First-principles data

Calculations on a surface Hf atom (bonded to 6 O, and to N of the adsorbate; 1.4 Å below the adsorbate-free surface's top heavy atom; one of 2 alike) beside reacted W(NtBu)2(NMe2)2 (turned into C12H31N4OW (with OH from the slab, on Hf and O)) on hydroxylated monoclinic HfO₂ (-111) facet with 2.3 terminal OH and 2.3 μ-OH groups per nm² (coverage 0.57 per nm²) with r2SCAN ΔSCF on r2SCAN+rVV10 geometries (remark: its lab check passed, but had no case like this; other products may be lower; less sure for a transition metal in a compound) yield a ΔBE(Hf 4f7/2) vs. the substrate peak of 0.05 eV, a Hf 4f7/2 BE shift from the substrate line (initial-state part only) of 0.11 eV and a Hf 4f7/2 final-state shift vs. the substrate line of -0.06 eV.